compound; symmetry; theory; remark; result
Al2 Ga2 P1 Sb3; Pmm2, No. 25; PET-MAD-S 1.6 (machine-learned potential); -; "shear modulus (Hill average) 32.31 GPa; Young's modulus (Hill average) 81.05 GPa; Poisson's ratio (Hill average) 0.254; Vickers hardness (empirical estimate) 4.879 GPa; longitudinal speed of sound in a polycrystal 4.630 km/s; transverse speed of sound in a polycrystal 2.657 km/s"
Hf3 Mo1 Ru2; P4/mmm, No. 123; MACE-MPA-0 (machine-learned potential); -; "shear modulus (Hill average) 80.62 GPa; Young's modulus (Hill average) 211.7 GPa; elastic constant C11 348.7 GPa; elastic constant C12 123.7 GPa; elastic constant C13 107.0 GPa; elastic constant C33 326.9 GPa"
Cd1 Pb2 S3; Immm, No. 71; PET-OMat-S (machine-learned potential); -; "shear modulus (Hill average) 21.35 GPa; Young's modulus (Hill average) 56.55 GPa; Poisson's ratio (Hill average) 0.325; longitudinal speed of sound in a polycrystal 3.452 km/s; transverse speed of sound in a polycrystal 1.760 km/s; elastic Debye temperature 200.7 K"
Sc1 Si1 Y1; I4/mmm, No. 139; MACE-MPA-0 (machine-learned potential); -; "shear modulus (Hill average) 49.20 GPa; Young's modulus (Hill average) 120.2 GPa; elastic constant C11 117.5 GPa; elastic constant C12 49.83 GPa; elastic constant C13 42.19 GPa; elastic constant C33 145.8 GPa"
Br2 I1 Sc1; C2/m, No. 12; PET-OMat-S+D3(BJ) (machine-learned potential); -; "shear modulus (Hill average) 7.77 GPa; Young's modulus (Hill average) 20.02 GPa; Poisson's ratio (Hill average) 0.288"
silver aluminium diselenide; P4̄m2, No. 115; DFT-PBEsol; -; "shear modulus (Hill average) 17.93 GPa; Young's modulus (Hill average) 49.09 GPa; elastic constant C11 93.87 GPa; elastic constant C12 35.11 GPa; elastic constant C13 54.67 GPa"
Ga1 In2 P3; R3, No. 146; PET-OMat-S (machine-learned potential); -; "shear modulus (Hill average) 35.80 GPa; Young's modulus (Hill average) 90.08 GPa; elastic constant C11 112.9 GPa; elastic constant C12 43.94 GPa; elastic constant C13 27.24 GPa; elastic constant C33 136.1 GPa"
Cl1 Cs2 Li1 O1; P4/mmm, No. 123; DFT-PBEsol; -; "shear modulus (Hill average) 13.78 GPa; Young's modulus (Hill average) 35.19 GPa; elastic constant C11 52.92 GPa; elastic constant C12 14.22 GPa; elastic constant C13 6.92 GPa"
CaMg3O4; Cmmm; PET-OMAD-S (machine-learned potential); -; "shear modulus (Hill average) 101.3 GPa; Young's modulus (Hill average) 244.4 GPa; Poisson's ratio (Hill average) 0.206; longitudinal speed of sound in a polycrystal 8.827 km/s; transverse speed of sound in a polycrystal 5.368 km/s; elastic Debye temperature 807.5 K"
Mo3Sb; Pm-3n; PET-OMat-S (machine-learned potential); -; "shear modulus (Hill average) 100.6 GPa; Young's modulus (Hill average) 260.2 GPa; elastic constant C11 365.6 GPa; elastic constant C12 132.6 GPa; elastic constant C44 91.17 GPa; Poisson's ratio (Hill average) 0.294"
H6 Ir1 K2 Na1; Fm3̄m, No. 225; DFT-PBEsol; -; "shear modulus (Hill average) 20.86 GPa; Young's modulus (Hill average) 51.48 GPa; elastic constant C11 53.09 GPa; elastic constant C12 21.78 GPa; elastic constant C44 25.29 GPa; Poisson's ratio (Hill average) 0.234"
As1 Ca2 K1 Rb1 Sb1; P4mm, No. 99; PET-OMAD-S (machine-learned potential); -; "shear modulus (Hill average) 9.51 GPa; Young's modulus (Hill average) 24.69 GPa; elastic constant C11 40.59 GPa; elastic constant C12 5.66 GPa; elastic constant C13 14.61 GPa; elastic constant C33 32.25 GPa"
Cs6OTe2; P-3m1; PET-OMat-S (machine-learned potential); -; "shear modulus (Hill average) 5.27 GPa; Young's modulus (Hill average) 13.74 GPa; elastic constant C11 22.03 GPa; elastic constant C12 7.40 GPa; elastic constant C13 7.48 GPa; elastic constant C33 16.68 GPa"
Na2LiRhH6; Fm-3m; vdW-DF3-opt1; -; "shear modulus (Hill average) 34.40 GPa; Young's modulus (Hill average) 81.62 GPa; elastic constant C11 83.61 GPa; elastic constant C12 23.23 GPa; elastic constant C44 37.53 GPa; Poisson's ratio (Hill average) 0.186"
SbTe2Se3; Pm; PET-OMAD-S (machine-learned potential); -; "shear modulus (Hill average) 12.14 GPa; Young's modulus (Hill average) 33.43 GPa; highest zone-centre vibration of the computed cell 181.5 cm⁻¹; Poisson's ratio (Hill average) 0.376; longitudinal speed of sound in a polycrystal 3.087 km/s; transverse speed of sound in a polycrystal 1.375 km/s"
Al4 As4 Co1 Se1; R3m, No. 160; PET-OMat-S (machine-learned potential); -; "shear modulus (Hill average) 31.22 GPa; Young's modulus (Hill average) 79.98 GPa; elastic constant C11 118.0 GPa; elastic constant C12 44.02 GPa; elastic constant C13 31.14 GPa; elastic constant C33 102.0 GPa"
Co3 Ir1 Si4; R3, No. 146; PET-OMAD-S (machine-learned potential); -; "shear modulus (Hill average) 98.76 GPa; Young's modulus (Hill average) 259.6 GPa; elastic constant C11 358.2 GPa; elastic constant C12 166.0 GPa; elastic constant C13 163.4 GPa; elastic constant C33 400.4 GPa"
Hg1 Mg2 Mn1 Te4; P3m1, No. 156; SevenNet-0+D3(BJ) (machine-learned potential); not the ground state; "shear modulus (Hill average) 6.73 GPa; Young's modulus (Hill average) 19.04 GPa; elastic constant C11 42.97 GPa; elastic constant C12 32.53 GPa; elastic constant C13 31.17 GPa; elastic constant C33 61.93 GPa"
Ir1 Nb6 Rh1; Pm3̄, No. 200; PET-OMAD-S (machine-learned potential); -; "shear modulus (Hill average) 78.82 GPa; Young's modulus (Hill average) 208.3 GPa; highest zone-centre vibration of the computed cell 267.9 cm⁻¹; energy of mixing from Nb3Rh and Nb3Ir in the Pm-3n structure -0.257 meV/atom; Poisson's ratio (Hill average) 0.321; longitudinal speed of sound in a polycrystal 5.316 km/s"
Sb1 Ta1 Ti2; P4/mmm, No. 123; MACE-MPA-0 (machine-learned potential); -; "shear modulus (Hill average) 48.93 GPa; Young's modulus (Hill average) 130.9 GPa; elastic constant C11 165.3 GPa; elastic constant C12 130.8 GPa; elastic constant C13 94.31 GPa; elastic constant C33 241.3 GPa"
Ag1 In3 Ir1 Ti3; P6̄, No. 174; PET-MAD-S 1.6 (machine-learned potential); -; "shear modulus (Hill average) 52.00 GPa; Young's modulus (Hill average) 135.8 GPa; elastic constant C11 182.5 GPa; elastic constant C12 72.09 GPa; elastic constant C13 97.57 GPa; elastic constant C33 152.1 GPa"
Ge7 S1 Te6; R3̄m, No. 166; DFT-PBEsol; -; "shear modulus (Hill average) 44.14 GPa; Young's modulus (Hill average) 105.4 GPa; elastic constant C11 112.3 GPa; elastic constant C12 23.12 GPa; elastic constant C13 38.26 GPa; elastic constant C33 92.74 GPa"
Li1 Nb1 O6 Sc2; R3, No. 146; MACE-MPA-0 (machine-learned potential); -; "shear modulus (Hill average) 58.20 GPa; Young's modulus (Hill average) 144.2 GPa; elastic constant C11 211.2 GPa; elastic constant C12 83.64 GPa; elastic constant C13 34.50 GPa; elastic constant C33 136.7 GPa"
Pt2 S1 Se1; Fmmm, No. 69; PET-OMAD-S (machine-learned potential); -; "shear modulus (Hill average) 22.71 GPa; Young's modulus (Hill average) 64.07 GPa; highest zone-centre vibration of the computed cell 395.8 cm⁻¹; Poisson's ratio (Hill average) 0.410; longitudinal speed of sound in a polycrystal 3.769 km/s; transverse speed of sound in a polycrystal 1.469 km/s"